Task: estimate the DFT (r2SCAN) result for Zn impurity at the Sigma 11 (113) symmetric tilt boundary about [1-10] in fcc Cu (Cu-site substitution, d = 2.2 Å from the GB plane, GB area per solute 0.85 nm²) (remark: this method missed its lab check).
Answer: E_seg relative to a substitutional site in bulk Cu (negative if bound) -0.02 eV